crystal & space group & functional & result & experimental value \\
\hline
triclinic C$_{12}$H$_{12}$BN$_{8}$O$_{4}$PbRe & P-1 & r2SCAN+rVV10 & mean Bader atomic volume of lead 24.2 Å^3; mean Bader atomic volume of rhenium 11.8 Å^3; mean Bader atomic volume of boron 1.4 Å^3; mean Bader atomic volume of carbon 10.3 Å^3; mean Bader atomic volume of oxygen 18.2 Å^3; mean Bader atomic volume of nitrogen 13.0 Å^3 & - \\
orthorhombic AgGaP$_{2}$S$_{6}$ & Pbca & r2SCAN+rVV10 & heat of formation -0.42 eV/atom & - \\
tetragonal Co$_{5}$Ni$_{4}$Pt$_{4}$ & I4/m & r2SCAN meta-GGA & Co spin moment magnitude (with SOC) 2.09 Bohr magnetons; Ni spin moment magnitude (with SOC) 0.87 Bohr magnetons; Pt spin moment magnitude (with SOC) 0.34 Bohr magnetons; total spin magnetic moment with spin-orbit coupling 14.30 μB per formula unit & - \\
orthorhombic HfCoSi$_{3}$ & Cmmm & r2SCAN meta-GGA & average interband ε₂ between 800 and 2500 nm 25 & - \\
CaY3Ag4 & P4/mmm & r2SCAN meta-GGA & N(E$_{F}$) 0.64 per eV per atom & - \\
tetragonal ordered YPt$_{2}$In$_{0.5}$Ga$_{1.5}$ & P-4m2 & r2SCAN meta-GGA & unscreened intraband plasma energy 4.59 eV; lowest principal unscreened plasma frequency 3.77 eV; energy of the lowest-lying plasmon 13.79 eV; localized surface plasmon resonance quality factor −ε$_{1}$/ε$_{2}$ at 633 nm 0.49; α$_{s}$ (opaque sample) 39 %; luminous transmittance of a 10 nm thick film 38 % & - \\
BaCoCl4 & I41/amd, tetragonal & r2SCAN+U+rVV10 & calculated bandgap energy 3.78 eV & - \\
monoclinic La$_{6}$As$_{3}$P$_{2}$Se & C2/m & r2SCAN+rVV10 & heat of formation -1.94 eV/atom & - \\
tetragonal La$_{2}$Pd$_{3}$AuSn$_{4}$ & P-4m2 & r2SCAN meta-GGA & ω$_{p}$ 4.82 eV; RMS Fermi velocity 6.94 ×10⁵ m/s; resistivity–mean free path product (ρλ) 15.1 ×10⁻¹⁶ Ω m²; lowest plasma frequency ω$_{p}$ 4.20 eV; highest plasma frequency ω$_{p}$ in any direction 5.10 eV; ρ × λ (best axis) 13.4 ×10⁻¹⁶ Ω m² & - \\
monoclinic Y$_{10}$Sb$_{3}$Se$_{7}$ & C2/m & r2SCAN+rVV10 & number of 4d electrons per yttrium atom in filled states 2.1; number of 5s electrons per antimony atom in filled states 1.5; occupied Sb 5s band centre relative to E$_{F}$ -10.28 eV; number of 5p electrons per antimony atom in filled states 3.9; occupied Sb 5p band centre relative to E$_{F}$ -3.24 eV; number of 4p electrons per selenium atom in filled states 4.6 & - \\
MnWO3 & R-3, rhombohedral & r2SCAN+U & CBM effective mass 1.30 m0 & - \\
rhombohedral AgTaCl$_{6}$ & R-3 & r2SCAN+rVV10 & m$_{e}$* in the ab plane 1.6 m0; m$_{e}$*[001] 3.5 m0 & - \\
Li$_{2}$WO$_{4}$-IV & C2/c & HSE06 hybrid DFT & calculated minimum direct energy gap 5.37 eV; calculated fundamental gap including spin–orbit effects 5.23 eV; calculated direct band gap with SOC 5.35 eV & Li2WO4 (R-3): optical gap 4.1 eV (direct-transition Tauc fit, Kubelka-Munk Tauc plot) \\
tetragonal VNiRh$_{6}$ & I4/mmm & r2SCAN meta-GGA & interband contribution to ε$_{2}$ at 0.5 eV 163; interband contribution to ε$_{2}$ at 0.75 eV 108; interband contribution to ε$_{2}$ at 1 eV 103; interband contribution to ε$_{2}$ at 1.25 eV 87; interband contribution to ε$_{2}$ at 1.5 eV 63; interband contribution to ε$_{2}$ at 2 eV 38 & - \\
monoclinic Y$_{6}$P$_{3}$SeS$_{2}$ & C2/m & r2SCAN meta-GGA & occupied S 3p band centre relative to E$_{F}$ -5.10 eV & - \\
monoclinic NaErO$_{2}$ & C2/c & r2SCAN meta-GGA & second-order elastic constant C$_{11}$ 216 GPa; second-order elastic constant C$_{12}$ 81.7 GPa; second-order elastic constant C$_{13}$ 71.3 GPa; second-order elastic constant C$_{22}$ 256 GPa; second-order elastic constant C$_{23}$ 59.5 GPa; second-order elastic constant C$_{33}$ 139 GPa & - \\